Calculated properties

Crystal; Space group; Functional; Remark; Result; expt.
Mg3Co2Ga3; Pnma; r2SCAN; -; "electrons per atom (filled shells, Co 3d) 8.1; band centre from the Fermi level (filled shells, Co 3d) -1.75 eV; electrons per atom (filled shells, Ga 4s) 1.4; band centre from the Fermi level (filled shells, Ga 4s) -6.66 eV; electrons per atom (filled shells, Ga 4p) 2.9; band centre from the Fermi level (filled shells, Ga 4p) -2.99 eV"; -
Y3Mg3N; Fd-3m; r2SCAN; -; "shear modulus 41.6 GPa; Young's modulus 103 GPa; Poisson ratio 0.23; density 3.73 g/cm³; hydrostatic bulk modulus 63.9 GPa; universal anisotropy index 0.18"; -
orthorhombic Cu7Zn2Ga2; Imm2, no. 44; r2SCAN; -; "width of hyperbolic range 0.00 eV; mean interband ε2 from 800 to 2500 nm 41"; -
orthorhombic PdPt3; Cmmm, no. 65; r2SCAN; -; "colour CIELAB (L*) 90; colour CIELAB (a*) 0.00; colour CIELAB (b*) 4; colour CIELAB (C*) 4"; -
monoclinic C16H22N8O; C2, no. 5; r2SCAN+rVV10; -; "electrons per atom (filled shells, N 2p) 3.6; band centre from the valence band top (filled shells, N 2p) -5.19 eV"; -
A-site-ordered perovskite TmCu3Mn4O12; -; r2SCAN+U; -; formation energy -1.87 eV per atom; -
monoclinic IrPdB; P2_1/m, no. 11; r2SCAN; -; "quadrupole coupling size (B) 0.546 MHz; highest NQR line (B) 0.299 MHz"; -
ReOF2; C2/m; r2SCAN+rVV10; -; states at Fermi level with spin-orbit coupling 0.15 per eV per atom; -
triclinic CuVP2S6; P1, no. 1; r2SCAN+rVV10; -; calculated band gap 0.59 eV; -
monoclinic Sc6TeSe3S2; C2/m, no. 12; r2SCAN; -; "states at the Fermi level per eV per atom of its element (Sc 3d) 1.00; states at the Fermi level per eV per atom of its element (Te 5s) 0.006; states at the Fermi level per eV per atom of its element (Te 5p) 0.056; states at the Fermi level per eV per atom of its element (Se 4p) 0.073; states at the Fermi level per eV per atom of its element (S 3p) 0.054"; -
orthorhombic Ba2MgGa; Cmcm, no. 63; r2SCAN; -; "log moment slope with log volume 1.69; hydrostatic bulk modulus 23.3 GPa"; -
Li2Ba6Pb3(P4O13)2(P2O7)2; P-1; r2SCAN with spin–orbit coupling; -; "valence spin splitting 0.00 meV; valence spin splitting coefficient α 0.00 eV Å; conduction spin splitting 0.00 meV; conduction spin splitting coefficient α 0.00 eV Å"; -
Y3GeSe2; Immm; r2SCAN; metallic, and in good metals electrons carry most of the heat; "electronic thermal conductivity by Wiedemann Franz at 300 K 37 W/(m K); bulk over shear modulus 1.49; longitudinal sound speed 5.09 km/s; transverse sound speed 3.03 km/s; mean sound speed 3.35 km/s; Debye temperature 343 K; minimum lattice thermal conductivity 0.73 W/(m K)"; -
tetragonal LaCuSiN; P4/nmm, no. 129; r2SCAN; -; "field gradient Vzz (La) -6.65 ×10²¹ V/m²; field gradient's asymmetry (La) 0.00; quadrupole coupling size (La) 33.1 MHz; highest NQR line (La) 7.09 MHz; field gradient Vzz (Cu) -2.50 ×10²¹ V/m²; field gradient's asymmetry (Cu) 0.00"; -
orthorhombic V2FeNi5; Pbam, no. 55; r2SCAN; -; "nearest neighbours (Ni–Ni) 2.48 Å; nearest neighbours (V–Fe) 2.49 Å; nearest neighbours (V–Ni) 2.49 Å"; -
PrMn2Si2; I4/mmm; r2SCAN; -; "shear modulus 68.9 GPa; Young's modulus 165 GPa; Poisson ratio 0.20; density 5.65 g/cm³; hydrostatic bulk modulus 89.9 GPa; universal anisotropy index 0.08"; density 5.94 g/cm³ (ThCr2Si2 type, powder, 293 K, from lattice constants, neutron diffraction)